DFT results

Task: estimate the a test of r2SCAN's magnetic order (no splitting calculated) result for CsMnTcF₆ (cesium manganese technetium fluoride) (space group Imma).
Answer: mean altermagnetic splitting in HSE06 0.000 eV

Q: What does a study of an altermagnet's splitting in HSE06 (with r2SCAN's k-mesh correction) give for MnSeO₃ (space group Pnma)?
A: The mean altermagnetic splitting in HSE06 is 0.007 eV.

Task: estimate the a test of r2SCAN+rVV10's magnetic order (no splitting calculated) result for Na2Fe2OS2 (space group I4/mmm).
Answer: mean altermagnetic splitting in HSE06 0.000 eV

Q: What does a study of an altermagnet's splitting in HSE06 (with r2SCAN+rVV10's k-mesh correction) give for intermetallic Li₃MnAgBi₂ (space group I2₁2₁2₁)?
A: The mean altermagnetic splitting in HSE06 is 0.060 eV.

Q: What does a test of r2SCAN+U+rVV10's magnetic order (no splitting calculated) give for TiVBr₆ (titanium vanadium bromide) (space group P4₂/m)?
A: The mean altermagnetic splitting in HSE06 is 0.000 eV.

Q: What does a test of r2SCAN+U's magnetic order (no splitting calculated) give for NiCrO₃ (nickel chromium oxide) (space group R3c)?
A: The mean altermagnetic splitting in HSE06 is 0.000 eV.

Q: What does a study of an altermagnet's splitting in HSE06 (with r2SCAN+rVV10's k-mesh correction) give for NaTiF₄ (sodium titanium fluoride) (space group P2₁/c)?
A: The mean altermagnetic splitting in HSE06 is 0.004 eV.

Q: What does a study of an altermagnet's splitting in HSE06 (with r2SCAN's k-mesh correction) give for CuNiF₄ (copper nickel fluoride) (space group I4₁md)?
A: The mean altermagnetic splitting in HSE06 is 0.031 eV.

Task: estimate the a study of an altermagnet's splitting in HSE06 (with r2SCAN's k-mesh correction) result for V3NF5 (space group Pmn21).
Answer: mean altermagnetic splitting in HSE06 0.039 eV

Q: What does a test of r2SCAN+U's magnetic order (no splitting calculated) give for VO₂ (vanadium oxide) (space group Pna2₁)?
A: The mean altermagnetic splitting in HSE06 is 0.000 eV.

Task: estimate the a test of r2SCAN+U+rVV10's magnetic order (no splitting calculated) result for TiCl₃ (titanium chloride) (space group P1̄).
Answer: mean altermagnetic splitting in HSE06 0.000 eV

Task: estimate the a study of an altermagnet's splitting in HSE06 (with r2SCAN+U's k-mesh correction) result for BaNiO₂ (barium nickel oxide) (space group I4̄2d) (remark: from a coarse k-mesh).
Answer: mean altermagnetic splitting in HSE06 0.051 eV

Q: What does a study of an altermagnet's splitting in HSE06 (with r2SCAN+U+rVV10's k-mesh correction) give for Fe2CrBr6 (space group Pnnm) (remark: from a coarse k-mesh)?
A: The mean altermagnetic splitting in HSE06 is 0.070 eV.

Q: What does a study of an altermagnet's splitting in HSE06 (with r2SCAN+U's k-mesh correction) give for CsAgFeF₆ (cesium silver iron fluoride) (space group C2/c)?
A: The mean altermagnetic splitting in HSE06 is 0.061 eV.

Q: What does a study of an altermagnet's splitting in HSE06 (with r2SCAN's k-mesh correction) give for KCuRuF7 (space group C2/c) (remark: from a coarse k-mesh)?
A: The mean altermagnetic splitting in HSE06 is 0.043 eV.

Q: What does a study of an altermagnet's splitting in HSE06 (with r2SCAN+U's k-mesh correction) give for MnFeF₆ (manganese iron fluoride) (space group C2/c)?
A: The mean altermagnetic splitting in HSE06 is 0.108 eV.

Task: estimate the a test of r2SCAN+U+rVV10's magnetic order (no splitting calculated) result for CsMnBr₃ (cesium manganese bromide) (space group P6₃/mmc).
Answer: mean altermagnetic splitting in HSE06 0.000 eV

Task: estimate the a test of r2SCAN's magnetic order (no splitting calculated) result for RbCuCl2F (space group I4/mcm).
Answer: mean altermagnetic splitting in HSE06 0.000 eV

Q: What does a test of r2SCAN's magnetic order (no splitting calculated) give for Cu₂FeSnS₄ (copper iron tin sulfide) (space group Pmn2₁)?
A: The mean altermagnetic splitting in HSE06 is 0.000 eV.

Q: What does a test of r2SCAN+rVV10's magnetic order (no splitting calculated) give for Cu(OH)F (space group P2₁/c)?
A: The mean altermagnetic splitting in HSE06 is 0.000 eV.

Q: What does a test of r2SCAN+U's magnetic order (no splitting calculated) give for VF₂ (vanadium fluoride) (space group P4₂/mnm)?
A: The mean altermagnetic splitting in HSE06 is 0.000 eV.

Q: What does a study of an altermagnet's splitting in HSE06 (with r2SCAN+rVV10's k-mesh correction) give for LiRuO₃ (lithium ruthenium oxide) (space group R3c)?
A: The mean altermagnetic splitting in HSE06 is 0.085 eV.

Q: What does a study of an altermagnet's splitting in HSE06 (with r2SCAN+rVV10's k-mesh correction) give for alpha-AgF₂?
A: The mean altermagnetic splitting in HSE06 is 0.040 eV.

Q: What does a study of an altermagnet's splitting in HSE06 (with r2SCAN+U's k-mesh correction) give for Ni₂InOF₅ (space group I4₁md) (remark: from a coarse k-mesh)?
A: The mean altermagnetic splitting in HSE06 is 0.133 eV.

Task: estimate the a study of an altermagnet's splitting in HSE06 (with r2SCAN's k-mesh correction) result for CoFe₂O₂F₄ (space group P4₂/mnm).
Answer: mean altermagnetic splitting in HSE06 0.104 eV

Task: estimate the a test of r2SCAN's magnetic order (no splitting calculated) result for RbMnIO6 (space group P312).
Answer: mean altermagnetic splitting in HSE06 0.000 eV

Task: estimate the a test of r2SCAN+U's magnetic order (no splitting calculated) result for Cs4Ni3F10 (space group Cmce).
Answer: mean altermagnetic splitting in HSE06 0.000 eV

Q: What does a study of an altermagnet's splitting in HSE06 (with r2SCAN's k-mesh correction) give for CuF₂ (copper fluoride) (space group Pbca)?
A: The mean altermagnetic splitting in HSE06 is 0.056 eV.

Task: estimate the a study of an altermagnet's splitting in HSE06 (with r2SCAN+rVV10's k-mesh correction) result for MgMn₃Te₄ (magnesium manganese telluride) (space group Pmma).
Answer: mean altermagnetic splitting in HSE06 0.113 eV

Task: estimate the a test of r2SCAN+rVV10's magnetic order (no splitting calculated) result for CsFeWCl₇ (cesium iron tungsten chloride) (space group P4₂/mmc).
Answer: mean altermagnetic splitting in HSE06 0.000 eV

Task: estimate the a study of an altermagnet's splitting in HSE06 (with r2SCAN's k-mesh correction) result for CaMn₂Sb₂ (calcium manganese antimonide) (space group I4₁md) (remark: from a coarse k-mesh).
Answer: mean altermagnetic splitting in HSE06 0.101 eV

Q: What does a study of an altermagnet's splitting in HSE06 (with r2SCAN+U's k-mesh correction) give for LuFeO₂(OH)₂ (space group Cc) (remark: from a coarse k-mesh)?
A: The mean altermagnetic splitting in HSE06 is 0.047 eV.